DFT results

Formula  Symmetry  System  Theory  E(ε) − E(0) [meV/atom]  Longitudinal stress in uniaxial tension (+) or compression (−) [GPa]
Ge5Si3  Cm  +4.5% uniaxial strain along [100]  Tersoff (force field)  20.52  6.676